Relaxed structures from a DFT study of the aqueous equilibrium [Ca(C6H5O2)(H2O)5]⁺ + H2O ⇌ [Ca(C6H4O2)(H2O)6] + H⁺; ligand, in any protonation state: catecholate

They can include metastable forms and fragments. Learned potentials proposed many of the starting structures.

A dissolved species (6 C, 1 Ca, 19 H and 9 O atoms, charge +1, singlet), relaxed in B3LYP-D4 in a continuum of water:
35
pbc="F F F"
Ca -0.234 0.257 -1.456
O -1.484 0.776 2.358
C -0.371 0.029 2.676
C -0.383 -0.817 3.778
C 0.751 -1.591 4.075
C 1.883 -1.495 3.262
C 1.891 -0.639 2.15
C 0.761 0.14 1.823
O 0.688 0.934 0.763
H -1.28 -0.869 4.401
H 0.742 -2.257 4.94
H 2.773 -2.088 3.489
H 2.781 -0.555 1.52
O -2.116 -0.555 -0.108
O -0.697 -1.542 -3.043
O 0.51 1.211 -3.597
O -2.277 0.987 -2.709
O 2.281 0.687 -1.285
O -0.564 2.637 -0.829
O 0.671 -1.874 -0.567
H -1.198 1.427 1.689
H -2.997 -0.388 -0.473
H -2.152 -0.215 0.808
H -0.91 -2.436 -2.735
H -1.243 -1.408 -3.833
H -0.177 1.614 -4.151
H 1.268 1.813 -3.651
H -2.719 1.786 -2.384
H -2.993 0.35 -2.855
H 2.626 1.524 -1.63
H 1.978 0.88 -0.355
H -0.135 3.374 -1.289
H -0.053 2.493 -0.005
H 1.068 -1.815 0.32
H 1.312 -2.376 -1.094

A dissolved species (6 C, 1 Ca, 17 H and 8 O atoms, charge +1, singlet), relaxed in B3LYP-D4 in a continuum of water:
32
pbc="F F F"
Ca -1.286 -0.575 -0.258
O 0.004 1.526 -0.219
C 1.318 1.48 0.206
C 2.127 2.608 0.286
C 3.454 2.484 0.727
C 3.944 1.223 1.079
C 3.122 0.091 0.995
C 1.786 0.185 0.557
O 0.966 -0.852 0.458
H 1.715 3.582 0.003
H 4.091 3.369 0.791
H 4.976 1.114 1.424
H 3.505 -0.896 1.27
O -3.144 -2.048 -0.752
O -1.238 -0.075 -2.656
O -3.056 1.08 -0.621
O -1.941 0.227 1.954
O 0.177 -2.306 -1.592
O -0.966 -2.472 1.392
H -0.972 -3.393 1.092
H 0.094 -3.254 -1.409
H -3.06 -3.014 -0.751
H -0.588 -0.659 -3.08
H -3.712 1.282 0.065
H -1.873 1.169 2.17
H -1.043 0.814 -2.991
H 0.806 -1.96 -0.911
H -3.785 -1.849 -1.452
H -3.538 1.141 -1.46
H -1.593 -0.238 2.73
H -0.022 -2.211 1.409
H -0.267 2.426 -0.454

A dissolved species (6 C, 1 Ca, 15 H and 7 O atoms, charge +1, singlet), relaxed in B3LYP-D4 in a continuum of water:
29
pbc="F F F"
Ca 1.035 -0.813 0.668
O -1.168 -0.097 0.773
C -1.694 0.684 -0.152
C -3.035 1.124 -0.152
C -3.531 1.951 -1.169
C -2.706 2.367 -2.218
C -1.365 1.947 -2.246
C -0.882 1.128 -1.233
O 0.424 0.672 -1.186
H -3.684 0.8 0.667
H -4.576 2.273 -1.137
H -3.091 3.011 -3.012
H -0.694 2.254 -3.053
O 3.155 -0.467 -0.515
O 1.792 1.054 1.959
O -0.23 -1.863 2.517
O 0.597 -2.606 -0.859
O 2.596 -2.291 1.767
H 3.295 -0.841 -1.399
H 3.524 -2.43 1.527
H -1.012 -1.308 2.332
H -0.166 -2.622 -1.458
H 1.212 1.785 2.225
H -0.039 -1.753 3.461
H 0.949 1.001 -1.932
H 3.536 0.424 -0.558
H 2.521 1.057 2.598
H 0.823 -3.536 -0.703
H 2.414 -2.91 2.491

A dissolved species (6 C, 1 Ca, 13 H and 6 O atoms, charge +1, singlet), relaxed in B3LYP-D4 in a continuum of water:
26
pbc="F F F"
Ca -0.963 -0.104 1.298
O -0.484 -1.193 -0.622
C 0.432 -0.727 -1.454
C 0.809 -1.371 -2.652
C 1.79 -0.833 -3.495
C 2.429 0.368 -3.17
C 2.076 1.035 -1.986
C 1.101 0.494 -1.158
O 0.702 1.097 0.027
H 0.312 -2.311 -2.909
H 2.057 -1.362 -4.414
H 3.195 0.789 -3.825
H 2.556 1.976 -1.703
O -1.205 1.637 2.909
O -2.299 -1.783 2.303
O 0.853 -0.868 2.632
O -2.782 1.07 0.293
H -1.758 2.431 2.839
H -2.855 -1.696 3.092
H 1.779 -0.595 2.542
H -3.142 0.826 -0.574
H -2.464 -2.676 1.963
H 0.817 -1.418 3.429
H -3.506 1.517 0.757
H -0.639 1.781 3.683
H 1.189 1.918 0.195

A dissolved species with 12 outer waters (6 C, 1 Ca, 41 H and 20 O atoms, charge +1, singlet), relaxed in B3LYP-D4 in a continuum of water:
68
pbc="F F F"
Ca 0.112 -0.666 -0.113
O 0.895 1.669 -0.467
C 2.208 1.952 -0.21
C 2.723 3.246 -0.193
C 4.086 3.452 0.07
C 4.916 2.354 0.31
C 4.392 1.053 0.293
C 3.029 0.822 0.037
O 2.484 -0.398 0.018
H 2.053 4.089 -0.387
H 4.489 4.467 0.084
H 5.98 2.504 0.514
H 5.037 0.191 0.483
O -1.885 -2.307 -0.102
O -0.202 -0.303 -2.55
O -2.043 0.682 -0.364
O 0.121 0.505 2.051
O 0.862 -2.748 -1.252
O 0.325 -2.3 1.852
H 0.222 -3.222 1.548
H 0.643 -3.574 -0.781
H -2.361 -2.123 0.736
H 0.537 -0.661 -3.102
H -2.583 0.699 0.463
H -0.309 1.392 2.102
H -0.295 0.64 -2.835
H 1.817 -2.779 -1.461
H -2.476 -2.064 -0.842
H -2.589 0.232 -1.039
H -0.189 0.026 2.833
H 1.261 -2.213 2.156
H 0.331 2.466 -0.554
O 2.954 -1.703 2.282
H 3.593 -2.415 2.133
H 2.878 -1.225 1.404
O -2.348 -1.748 2.582
H -1.387 -1.942 2.578
H -2.763 -2.376 3.219
O -3.24 0.77 2.091
H -4.203 0.784 2.188
H -2.947 -0.133 2.378
O -2.832 -1.084 -2.42
H -3.37 -1.14 -3.222
H -1.907 -0.898 -2.71
O 3.438 -1.951 -1.836
H 4.363 -2.204 -1.707
H 3.187 -1.329 -1.082
O -1.325 2.851 2.105
H -1.264 3.122 1.167
H -2.114 2.27 2.142
O -3.049 5.305 -1.031
H -3.658 5.235 -1.783
H -3.628 5.386 -0.257
O -1.278 3.226 -0.808
H -1.95 3.943 -0.896
H -1.755 2.364 -0.711
O -3.625 -3.457 4.325
H -3.539 -4.391 4.076
H -3.284 -3.415 5.232
O -0.45 2.336 -3.332
H -1.156 2.469 -3.983
H -0.771 2.774 -2.511
O 1.974 -1.148 -4.009
H 2.588 -1.461 -3.301
H 1.799 -1.932 -4.552
O -0.468 -4.572 0.387
H -0.865 -5.454 0.418
H -1.188 -3.941 0.148

A dissolved species with 12 outer waters (6 C, 1 Ca, 39 H and 19 O atoms, charge +1, singlet), relaxed in B3LYP-D4 in a continuum of water:
65
pbc="F F F"
Ca -0.203 -0.537 0.041
O -2.567 -0.228 -0.104
C -3.082 0.615 -1.008
C -4.46 0.86 -1.133
C -4.95 1.753 -2.097
C -4.069 2.416 -2.955
C -2.688 2.188 -2.847
C -2.206 1.3 -1.887
O -0.876 1.029 -1.712
H -5.144 0.335 -0.461
H -6.027 1.926 -2.174
H -4.445 3.112 -3.708
H -1.983 2.699 -3.506
O 1.92 -0.189 -1.209
O 0.586 1.516 1.054
O -0.979 -1.096 2.277
O -0.529 -2.221 -1.709
O 1.458 -2.15 0.959
H 1.816 -0.515 -2.132
H 2.35 -1.753 1.006
H -1.783 -0.599 2.534
H -1.46 -2.54 -1.64
H -0.141 2.01 1.514
H -0.344 -0.98 3.019
H -0.303 1.446 -2.414
H 2.054 0.785 -1.289
H 1.288 1.351 1.726
H 0.052 -3.007 -1.566
H 1.344 -2.634 1.817
O 0.971 -0.812 4.228
H 0.817 -0.431 5.105
H 1.635 -0.231 3.781
O -3.19 0.557 2.292
H -3.088 0.234 1.34
H -4.127 0.478 2.52
O 3.867 -0.573 0.58
H 3.287 -0.521 -0.224
H 4.599 -1.171 0.366
O 1.013 -0.964 -3.687
H 1.437 -1.62 -4.26
H 0.331 -1.455 -3.175
O 0.873 1.922 -3.508
H 1.502 2.198 -2.809
H 1.112 1 -3.728
O 2.155 2.553 -1.047
H 1.541 2.4 -0.294
H 3.056 2.529 -0.645
O 2.647 0.72 2.717
H 3.182 0.227 2.055
H 3.247 1.368 3.114
O 1.319 -4.105 -0.98
H 1.516 -3.456 -0.262
H 2.104 -4.104 -1.548
O 1.191 -3.395 3.373
H 1.176 -2.537 3.86
H 2.007 -3.835 3.652
O -1.561 2.756 2.169
H -1.421 3.121 3.056
H -2.219 2.028 2.29
O 4.643 2.136 0.1
H 4.802 2.602 0.935
H 4.478 1.203 0.359
O -3.182 -2.639 -1.099
H -3.299 -3.302 -0.402
H -3.05 -1.774 -0.62
